DFT results

Mo (space group Im-3m) | GGA-PBE | density of states within about 0.2 eV of the Fermi level 0.630 states/eV per atom | mean Fermi velocity 7.782 10⁵ m/s
hexagonal TaN (space group P-62m), (10-10) surface plane, slab thickness = 6.0 Å | r²SCAN | density of states within about 0.2 eV of the Fermi level 0.372 states/eV per atom
TiSSe (space group P3m1), sheet, 1 layer | optB88-vdW | density of states within about 0.2 eV of the Fermi level 0.258 states/eV per atom
tetragonal CuZnAl4 (space group I422), (100) surface plane, slab thickness = 9.3 Å | AM05 | density of states within about 0.2 eV of the Fermi level 0.386 states/eV per atom
PtAl, slab model of the (001) surface, thickness ~10 Å, Ga replacing the outermost Al atoms | GGA-PBE | density of states within about 0.2 eV of the Fermi level 0.280 states/eV per atom
WC-type MoC, (11-20) surface plane, slab thickness = 5.8 Å | GGA-PBE | density of states within about 0.2 eV of the Fermi level 0.552 states/eV per atom
tetragonal PtBi2 (space group I4/mmm), (100) surface plane, slab thickness = 10.2 Å | GGA-PBEsol | density of states within about 0.2 eV of the Fermi level 0.270 states/eV per atom
In5Sn (space group C2/m) | GGA-PBEsol | density of states within about 0.2 eV of the Fermi level 0.461 states/eV per atom
orthorhombic RhPtO4 (space group Cmmm) | GGA-PBE | density of states within about 0.2 eV of the Fermi level 0.706 states/eV per atom
FeCo2Ni (space group I-4m2), (100) surface, 5.2 Å film | GGA-PBEsol | density of states within about 0.2 eV of the Fermi level 1.118 states/eV per atom | spin polarisation near the Fermi level -73.98 % | largest spin moment on one atom 2.886 μB
trigonal Rh3Si2 (space group P-3m1) | optB88-vdW | density of states within about 0.2 eV of the Fermi level 0.247 states/eV per atom
AuAg (space group P-6m2), (11-20) surface, 10.2 Å film | GGA-PBE (remark: doubtful) | density of states within about 0.2 eV of the Fermi level 0.333 states/eV per atom